At the r²SCAN+rVV10 on rev-vdW-DF2 geometries level, an ordered monolayer of the sulfonic acid C18H38O3S (R-SO3H → RSO3* + H*, R = octadecyl, H* on a surface anion) on clean AlN(10-10) surface (3.24 molecules per nm², 1 per cell) (remark: this kind of calculation missed its lab check; such changes were mostly too negative) shows a coating-induced work function change Δφ from the vacuum level shift under flat-band conditions of -0.70 eV. According to optB88-vdW on rev-vdW-DF2 geometries, an ordered monolayer of the phosphonic acid C8H19O3P (R-PO(OH)2 → RPO3H* + H*, R = octyl, H* on a surface anion) on bare monoclinic ZrO2(001) substrate (2.48 molecules per nm², 2 per cell) (remark: this kind of calculation missed its lab check; such changes were mostly too negative; the surface may rebuild to a lower form; protons moved, so the layer isn't quite the equation's product; includes a rearrangement of the surface) has a coating-induced work function change Δφ from the vacuum level shift under flat-band conditions of -1.74 eV.